Simulation summary

Crystal; Case; Method; Remark; Result
free-standing ZrO₂ slab (parent phase: polar orthorhombic Pca21, orientation: (001), cation layers: 6); c as the polar axis, 1×2 slab, 1 O²⁻ removed from the negative side and placed on the positive side in each 53 Å² cell; one-shot HSE06 on r²SCAN+rVV10 orbitals and geometries; "not checked against measurements; rough, as the bare film leaves this phase"; energy change from the bare film (per pair of charges put on the faces, negative if favorable) 1.949 eV
free-standing HfO₂ slab (parent phase: polar orthorhombic Pca21, orientation: (001), cation layers: 6); P ∥ c, 2 H₂O(ads) per face and 1 H⁺ transferred (+ face → − face) per 26 Å² cell; one-shot HSE06 on r²SCAN+rVV10 orbitals and geometries; "not checked against measurements; rough, as the bare film leaves this phase"; energy change from the bare film (per cell, taking up H2O, negative if favorable) -4.836 eV